First-principles data

Q: What does r2SCAN give for EuZn15Ge16As24P8 (space group P1) (remark: the magnetic order is undecided)?
A: The largest site-resolved magnetic moment is 6.71 Bohr magnetons, the magnetisation μ_0M is 0.06 T and the lowest energy among non-FM spin configurations, referenced to FM is 0.0 meV per magnetic atom.

Task: estimate the r2SCAN, against HSE06's band edges result for interstitial F in GaAl3O6 (space group R3).
Answer: E_C − E_D 4.17 eV, ionisation energy of the defect's deepest level with respect to the closer band edge 2.66 eV and acceptor ionization energy 2.66 eV

Q: What does r2SCAN+U give for monoclinic CuO (space group C2/c)?
A: The incompressibility is 112 GPa.

Task: estimate the r2SCAN result for Hf3PbC2 (space group P6_3/mmc).
Answer: formation energy from the elements -0.9 eV/atom

Task: estimate the r2SCAN result for CaCdGe2N4 (space group I-4).
Answer: cell volume per atom 13 Å³/atom

Q: What does r2SCAN give for an interstitial hydrogen atom in ScNiGa5 (space group P4/mmm)?
A: The single-atom hydrogen binding energy in the host is -0.82 eV, the ΔV_rel(H_i) is 3.9 Å^3 and the change in the cell's net magnetic moment due to a single hydrogen interstitial is 0.00 Bohr magnetons.

Task: estimate the r2SCAN result for Ta12Nb12Sn7C12 (space group P-6m2) (remark: with spin-orbit coupling).
Answer: decomposition energy ΔE_d (compound minus competing phases) 32 meV/atom

Task: estimate the r2SCAN+rVV10 with independent particles and G0W0's gap result for Ga5O6N (space group C2/m) (gap: G0W0, wavelength: 589, thickness: 500).
Answer: spread of the absorption onset energy E_onset between polarisations 0.41 eV, linear absorption coefficient at a wavelength of 589 nm 0.00 per μm, photovoltaic efficiency limit for an absorber thickness of 500 nm 0.0 %, IPA optical dielectric constant 3.55 and Abbe value 45.1

Q: What does r2SCAN+rVV10 give for ordered Cs0.5Rb0.5Ni9In8Sb2 (space group R3m) (remark: the magnetic order is undecided)?
A: The magnetization M is 0.0 μB per atom.

Q: What does r2SCAN+rVV10 give for the (110) surface of NaSn6Ge24MoTe32 (space group Cm)?
A: The γ_surf is 0.4 J m-2.

Task: estimate the r2SCAN+rVV10 result for OsSbSe (space group P21/c).
Answer: incompressibility 138 GPa

Task: estimate the r2SCAN result for HfTaSi (space group Pnma).
Answer: incompressibility 179 GPa

Q: What does r2SCAN+rVV10 give for a neutral vacant cadmium site in Ba7Cd2Te8 (space group R-3m) (Cd-rich)?
A: The E_form is 0.1 eV.

Q: What does r2SCAN give for Hf7Hg2H (space group I4/mmm)?
A: The incompressibility is 107 GPa.

Q: What does r2SCAN give for BaSr2(O2)3 (space group C2/m)?
A: The magnetization M is 0.0 μB per atom.

Q: What does r2SCAN+rVV10 give for Cs4Hf5O12 (space group P-3m1)?
A: The formation energy from the elements is -3.2 eV/atom.